DFT results

precursor complex in the gas-phase ligand metathesis of Nb(CH3)2F3 with Al(CH3)3 giving Nb(CH3)3F2 and Al(CH3)2F, singlet spin state by ωB97X-D3(BJ) => entropy difference ΔS vs. free reactants (298 K, 1 bar) -172.7 J/(mol K), net Hirshfeld charge on the first reactant moiety 0.15 e
initial complex formed between GeH(OH)3 and H2O in the gas phase before protolytic cleavage to Ge(OH)4 and H2, singlet spin state by ωB97X-D3(BJ) => entropy difference ΔS vs. free reactants (298 K, 1 bar) -138.6 J/(mol K), net Hirshfeld charge on the first reactant moiety -0.02 e
reactant complex of the gas-phase ligand exchange Ti(CH3)2Cp2 + AlCl3 → Ti(CH3)2CpCl + AlCpCl2, singlet spin state by ωB97X-D3(BJ) => entropy difference ΔS vs. free reactants (298 K, 1 bar) -165.8 J/(mol K), C–Al bond length (additional bond between the reactants) 2.11 angstrom, Mayer bond order of the extra carbon–aluminum bond connecting the two reactant fragments 0.62, H–Al bond length (additional bond between the reactants) 2.12 angstrom, Mayer bond order of the extra hydrogen–aluminum bond connecting the two reactant fragments 0.13, net Hirshfeld charge on the first reactant moiety 0.39 e
reactant complex of the gas-phase abstraction Al(CH3CH(CH3)O)(CH3)2 + O → Al(CH3C(CH3)O)(CH3)2 + OH, triplet electronic state by ωB97X-D3(BJ) => entropy difference ΔS vs. free reactants (298 K, 1 bar) -122.0 J/(mol K), Al–O bond length (additional bond between the reactants) 1.76 angstrom, Mayer bond order of the extra aluminum–oxygen bond connecting the two reactant fragments 1.06, net Hirshfeld charge on the first reactant moiety 0.30 e, total spin population on the atoms of the first reactant 1.04
In(CH3)3·(CH3)3CNH2 adduct preceding gas-phase protolysis to In((CH3)3CNH)(CH3)2 and CH4, singlet spin state by ωB97X-D3(BJ) => entropy difference ΔS vs. free reactants (298 K, 1 bar) -174.7 J/(mol K), net Hirshfeld charge on the first reactant moiety -0.26 e